First-principles data

- tetragonal BeZn3Te4 (space group #121): HSE06, on the structure from r²SCAN+rVV10 optical dielectric constant ε∞ calculated with HSE06 7.23
- hexagonal Bi3TeO9B (space group #173): HSE06, on the structure from r²SCAN optical dielectric constant ε∞ calculated with HSE06 4.52
- SrBO2(ClO2) (space group Cm): HSE06, on the structure from r²SCAN optical dielectric constant ε∞ calculated with HSE06 2.48
- zircon-type ScAsO4 (space group #141): HSE06, on the structure from r²SCAN optical dielectric constant ε∞ calculated with HSE06 3.57